Computed values

According to r²SCAN, a (010)-oriented surface of Cs2LiSb (cesium lithium antimonide) (Cmcm) (d_slab = 8.7 Å) has a surface energy of 0.29 J/m².
At the r²SCAN level, a (010)-oriented surface of ordered Ge0.5Si0.5O2 (Pc) (d_slab = 21.2 Å) shows a surface energy of 1.67 J/m².
According to MACE-MPA-0 (machine-learned potential), a (100)-oriented surface of ordered Ta0.875Nb0.125 (I4/mmm) (d_slab = 11.6 Å) has a surface energy of 2.19 J/m².
According to r2SCAN+rVV10+SOC, a (100)-oriented surface of Sr-Rh-Zn compound SrRhZn (P4/nmm) (d_slab = 4.5 Å) has a surface energy of 1.04 J/m².
According to r²SCAN, the (100) surface of Cs2N3Br (P4/mbm) (6.3 Å film) has a surface energy of 0.17 J/m².
According to PBEsol, the (100) surface of FrCdP (P4/nmm) (20.2 Å film) has a surface energy of 0.41 J/m².
At the PET-OMat-S (machine-learned potential) level, a (11-20)-oriented surface of V2NAs (P63/mmc) (d_slab = 7.6 Å) shows a surface energy of 1.52 J/m².
According to HISS, a (100)-oriented surface of SrCuPtGe2 (strontium copper platinum germanide) (I-4m2) (d_slab = 10.7 Å) (remark: doubtful: it includes the strain energy of another functional's geometry) has a surface energy of 0.95 J/m².
According to HSE06, a (11-20)-oriented surface of RbLiHgF6 (rubidium lithium mercury fluoride) (P312) (d_slab = 10.8 Å) (remark: doubtful: it includes the strain energy of another functional's geometry) has a surface energy of -0.22 J/m².
At the PBEsol level, the (110) surface of ScNbO4 (C2/m) (11.1 Å film) shows a surface energy of 0.70 J/m².
At the PBEsol level, a (110)-oriented surface of Zr-Fe-In compound Zr2FeIn (P4/mmm) (d_slab = 6.7 Å) shows a surface energy of 1.57 J/m².
At the PBEsol level, the (001) surface of Ca2FeN2 (C2/m) (5.6 Å film) (remark: not the ground state) shows a surface energy of 1.18 J/m².
According to PBEsol, a (11-20)-oriented surface of KHBr2 (P63/mmc) (d_slab = 10.2 Å) has a surface energy of 0.10 J/m².
At the r2SCAN+SOC level, a (100)-oriented surface of Cd4HgSeTe4 (Imm2) (d_slab = 9.1 Å) (remark: doubtful: it includes the strain energy of another functional's geometry) shows a surface energy of 0.24 J/m².
At the PET-MAD-S 1.6 (machine-learned potential) level, a (100)-oriented surface of Y3GeC (Cmcm) (d_slab = 5.5 Å) (remark: doubtful: the cells may differ in a second way, such as a distortion that only some of them made, so their differences needn't come from the stated change) shows a surface energy of 1.36 J/m².
According to r²SCAN, a (100)-oriented surface of La-Au-Ga-Sn compound LaAu2GaSn (P4/nmm) (d_slab = 4.5 Å) has a surface energy of 0.96 J/m².
At the MS0 level, the (110) surface of TaAu4 (I4/mmm) (8.2 Å film) (remark: doubtful: it includes the strain energy of another functional's geometry) shows a surface energy of 1.57 J/m².
According to PBEsol, a (110)-oriented surface of BaScAuS3 (barium scandium gold sulfide) (Cmcm) (d_slab = 3.8 Å) has a surface energy of 0.65 J/m².
According to r²SCAN, a (100)-oriented surface of CdTe (cadmium telluride) (Pbca) (d_slab = 7.8 Å) has a surface energy of 0.12 J/m².
At the r2SCAN+D3(BJ)-ATM level, a (010)-oriented surface of Ba-Pt-In compound Ba2Pt2In (C2/c) (d_slab = 9.3 Å) (remark: doubtful: it includes the strain energy of another functional's geometry) shows a surface energy of 0.95 J/m².
At the HSE06 level, a (001)-oriented surface of Sc5CN4 (I4/m) (d_slab = 4.5 Å) (remark: doubtful: it includes the strain energy of another functional's geometry) shows a surface energy of 1.34 J/m².
According to LDA, a (100)-oriented surface of U-Ir-Sn compound U2Ir2Sn (P4/mbm) (d_slab = 3.8 Å) (remark: doubtful: it includes the strain energy of another functional's geometry) has a surface energy of 2.01 J/m².
According to PBEsol, the (110) surface of VNbO4 (C2/c) (8.8 Å film) has a surface energy of 1.24 J/m².
According to r²SCAN, a (110)-oriented surface of Ba-Cd compound BaCd (Pm-3m) (d_slab = 5.9 Å) has a surface energy of 0.46 J/m².
According to r²SCAN, the (100) surface of BaAuGe2 (Cmcm) (11.8 Å film) has a surface energy of 0.79 J/m².
According to HSE06, a (101)-oriented surface of Ru-Pt-Al compound Ru2PtAl3 (P4/mmm) (d_slab = 5.7 Å) (remark: doubtful: it includes the strain energy of another functional's geometry) has a surface energy of 2.66 J/m².
At the PBEsol level, the (10-10) surface of MgLaAu2Zn2 (P-3m1) (3.9 Å film) shows a surface energy of 1.27 J/m².
At the PBEsol level, a (001)-oriented surface of Cr-Ir compound CrIr4 (I4/m) (d_slab = 5.7 Å) shows a surface energy of 3.40 J/m².
According to r²SCAN, a (001)-oriented surface of Zr2N2O (C2/m) (d_slab = 12.2 Å) has a surface energy of 0.94 J/m².
According to MACE-MPA-0 (machine-learned potential), a (110)-oriented surface of Ta-Cu-Zn compound TaCuZn2 (P4/mmm) (d_slab = 7.9 Å) has a surface energy of 1.55 J/m².
According to PBEsol, a (001)-oriented surface of Ta-Nb-Mo compound TaNb5Mo6 (Immm) (d_slab = 13.5 Å) has a surface energy of 2.86 J/m².
According to PBEsol, a (11-20)-oriented surface of Fr-Zn-Bi compound FrZnBi (P-6m2) (d_slab = 7.0 Å) has a surface energy of 0.28 J/m².